DFT results

Rb2GaAlSn4 (space group P21), temperature: 900, bands: hse06, carriers: holes, doping: 19 by phonons at Γ and the response to a field (r2SCAN) -> static permittivity, as AMSET was given it 21.7, polar phonon's effective energy 6 meV
Sn4AsP3 (space group R-3), temperature: 600, bands: hse06, carriers: holes, doping: 19 by phonons at Γ and the response to a field (r2SCAN+rVV10) -> static permittivity, as AMSET was given it 17.0, polar phonon's effective energy 19 meV
monoclinic RuP4 (ruthenium tetraphosphide) (space group P2_1/c), temperature: 600, bands: hse06, carriers: holes, doping: 19 by phonons at Γ and the response to a field (r2SCAN) -> static permittivity, as AMSET was given it 19.0, polar phonon's effective energy 39 meV
Sr4PtAs2 (space group I-42d), temperature: 600, bands: hse06, carriers: electrons, doping: 19 by phonons at Γ and the response to a field (r2SCAN) -> static permittivity, as AMSET was given it 24.0, polar phonon's effective energy 17 meV
monoclinic CuAgAsP3 (space group P2_1/c), temperature: 600, bands: hse06, carriers: electrons, doping: 19 by phonons at Γ and the response to a field (r2SCAN+rVV10) -> static permittivity, as AMSET was given it 16.4, polar phonon's effective energy 15 meV
trigonal Tl3ScSi2Te6 (space group P-31c), temperature: 600, bands: hse06, carriers: electrons, doping: 19 by phonons at Γ and the response to a field (r2SCAN+rVV10) -> static permittivity, as AMSET was given it 16.6, polar phonon's effective energy 11 meV
tetragonal Zn2AuGaTe4 (space group I-42m), temperature: 900, bands: hse06, carriers: electrons, doping: 19 by phonons at Γ and the response to a field (r2SCAN+rVV10) -> static permittivity, as AMSET was given it 13.0, polar phonon's effective energy 22 meV
monoclinic BiSbTe4 (space group Cm), temperature: 600, bands: hse06, carriers: electrons, doping: 19 by phonons at Γ and the response to a field (r2SCAN+rVV10) -> static permittivity, as AMSET was given it 79.9, polar phonon's effective energy 11 meV
hexagonal Ba3CaTe2S3 (space group P6_3/m), temperature: 600, bands: hse06, carriers: electrons, doping: 19 by phonons at Γ and the response to a field (r2SCAN+rVV10) -> static permittivity, as AMSET was given it 12.8, polar phonon's effective energy 24 meV
tetragonal CdSbP (space group P4_122), temperature: 600, bands: hse06, carriers: electrons, doping: 19 by phonons at Γ and the response to a field (r2SCAN) -> static permittivity, as AMSET was given it 19.0, polar phonon's effective energy 13 meV
rhombohedral Co3Sn3Ge3IrTe6 (space group R-3), temperature: 300, bands: hse06, carriers: electrons, doping: 19 by phonons at Γ and the response to a field (r2SCAN) -> static permittivity, as AMSET was given it 29.1, polar phonon's effective energy 24 meV
tetragonal Ag2ZnSiTe4 (space group I-4), temperature: 600, bands: hse06, carriers: electrons, doping: 19 by phonons at Γ and the response to a field (r2SCAN) -> static permittivity, as AMSET was given it 11.3, polar phonon's effective energy 21 meV
Y3Au3Sb4 (space group I-43d), temperature: 600, bands: hse06, carriers: holes, doping: 19 by phonons at Γ and the response to a field (r2SCAN+rVV10) -> static permittivity, as AMSET was given it 29.7, polar phonon's effective energy 15 meV
cubic La3Au3Sb4 (space group I-43d), temperature: 600, bands: hse06, carriers: holes, doping: 19 by phonons at Γ and the response to a field (r2SCAN+rVV10) -> static permittivity, as AMSET was given it 27.9, polar phonon's effective energy 14 meV
Si2TeS (space group P1), temperature: 900, bands: hse06, carriers: holes, doping: 19 by phonons at Γ and the response to a field (r2SCAN+rVV10) -> static permittivity, as AMSET was given it 10.2, polar phonon's effective energy 15 meV
AgCuSiTe3 (space group Cc), temperature: 600, bands: hse06, carriers: electrons, doping: 19 by phonons at Γ and the response to a field (r2SCAN) -> static permittivity, as AMSET was given it 14.6, polar phonon's effective energy 21 meV